{"compound": "(100)-oriented tetragonal AuBaCoP surface", "space_group": "No. 129", "system": "7.6 Å thick film", "method": "LDA", "density of states within about 0.2 eV of the Fermi level [states/eV per atom]": 0.511, "largest spin moment on one atom [μB]": 0.000}
{"compound": "(11-20)-oriented trigonal BaCaGa₂Pt₂ surface", "space_group": "No. 164", "system": "4.4 Å thick film", "method": "r2SCAN+D3(BJ)", "remark": "doubtful", "density of states within about 0.2 eV of the Fermi level [states/eV per atom]": 0.247}
{"compound": "Ge9C", "space_group": "Imm2", "system": "(100) surface, 5.8 Å film", "method": "r2SCAN", "density of states within about 0.2 eV of the Fermi level [states/eV per atom]": 0.330}
{"compound": "orthorhombic PdSi₂Zr₂", "space_group": "No. 71", "method": "r2SCAN", "density of states within about 0.2 eV of the Fermi level [states/eV per atom]": 0.571}
{"compound": "(100)-oriented monoclinic C₅Nb₂Ti₃ surface", "space_group": "No. 12", "system": "4.4 Å thick film", "method": "HISS", "density of states within about 0.2 eV of the Fermi level [states/eV per atom]": 0.323}
{"compound": "Bi₂GaIn₆", "system": "slab model of the (001) surface, roughly 8 angstroms thick, using the ordered phase's crystallographic axes, outermost indium atoms replaced by mercury", "method": "OFR2", "remark": "doubtful", "density of states within about 0.2 eV of the Fermi level [states/eV per atom]": 0.496}
{"compound": "(001)-oriented tetragonal AgAu₂ surface", "space_group": "No. 139", "system": "6.1 Å thick film", "method": "LDA", "density of states within about 0.2 eV of the Fermi level [states/eV per atom]": 0.326}
{"compound": "(101)-oriented tetragonal CrRu₅Si₄ surface", "space_group": "No. 123", "system": "8.5 Å thick film", "method": "PBEsol", "remark": "not the ground state", "density of states within about 0.2 eV of the Fermi level [states/eV per atom]": 0.578, "largest spin moment on one atom [μB]": 1.335}
{"compound": "(0001)-oriented rhombohedral Ca₄Pt₃ surface", "space_group": "No. 166", "system": "7.9 Å thick film", "method": "r2SCAN", "density of states within about 0.2 eV of the Fermi level [states/eV per atom]": 0.276}
{"compound": "cubic Ca₂PdPt", "space_group": "No. 225", "method": "optB88-vdW", "density of states within about 0.2 eV of the Fermi level [states/eV per atom]": 0.241, "mean Fermi velocity [10⁵ m/s]": 5.244}
{"compound": "monoclinic AsMo₂S₂", "space_group": "No. 11", "method": "vdW-DF2", "density of states within about 0.2 eV of the Fermi level [states/eV per atom]": 0.357}
{"compound": "Ti2CoGa", "space_group": "P4/mmm", "system": "(110) surface, 9.8 Å film", "method": "v2-sregTM", "density of states within about 0.2 eV of the Fermi level [states/eV per atom]": 1.020}
{"compound": "HfCo6Si6", "space_group": "P6/mmm", "system": "(10-11) surface, 3.7 Å film", "method": "PBEsol", "density of states within about 0.2 eV of the Fermi level [states/eV per atom]": 0.967}
{"compound": "Ni8Al", "space_group": "I4/mmm", "method": "HSE06", "density of states within about 0.2 eV of the Fermi level [states/eV per atom]": 0.292, "spin polarisation near the Fermi level [%]": -27.56, "largest spin moment on one atom [μB]": 0.793}
{"compound": "IrNi₄", "system": "slab model of the (100) surface, t_film ≈ 8 Å, surface ∥ parent {310}_cubic, outermost Ni → Fe", "method": "HSE06", "density of states within about 0.2 eV of the Fermi level [states/eV per atom]": 0.302, "spin polarisation near the Fermi level [%]": -25.08, "largest spin moment on one atom [μB]": 3.521}
{"compound": "(100)-oriented orthorhombic C₃Si₂W surface", "space_group": "No. 44", "system": "4.6 Å thick film", "method": "EV93", "density of states within about 0.2 eV of the Fermi level [states/eV per atom]": 0.201}
{"compound": "tetragonal FePPd", "space_group": "No. 129", "method": "r2SCAN", "density of states within about 0.2 eV of the Fermi level [states/eV per atom]": 0.828}
{"compound": "GaYZn₂", "system": "slab model of the (10-10) surface, thickness ≈ 7 Å, indices referred to the ordered cell", "method": "WC", "remark": "doubtful", "density of states within about 0.2 eV of the Fermi level [states/eV per atom]": 0.490}
{"compound": "cubic MoZn₃", "space_group": "No. 221", "method": "PBEsol", "density of states within about 0.2 eV of the Fermi level [states/eV per atom]": 0.252, "mean Fermi velocity [10⁵ m/s]": 4.868}
{"compound": "hexagonal AsSr", "space_group": "No. 187", "method": "LDA", "remark": "doubtful", "density of states within about 0.2 eV of the Fermi level [states/eV per atom]": 0.071}
{"compound": "monoclinic GeSiSn₂", "space_group": "No. 6", "method": "r2SCAN", "density of states within about 0.2 eV of the Fermi level [states/eV per atom]": 0.051}
{"compound": "LaZnSi", "space_group": "I41md", "method": "PBEsol", "density of states within about 0.2 eV of the Fermi level [states/eV per atom]": 0.746, "shear modulus (Hill average) [GPa]": 58.84, "Young's modulus (Hill average) [GPa]": 142.6, "elastic constant C11 [GPa]": 143.3, "elastic constant C12 [GPa]": 50.84, "elastic constant C13 [GPa]": 44.81}
{"compound": "Ta3W2C5", "space_group": "Immm", "system": "(010) surface, 4.4 Å film", "method": "r2SCAN", "density of states within about 0.2 eV of the Fermi level [states/eV per atom]": 0.454}
{"compound": "orthorhombic AgInSrZn₂", "space_group": "No. 44", "method": "optB86b-vdW", "density of states within about 0.2 eV of the Fermi level [states/eV per atom]": 0.529}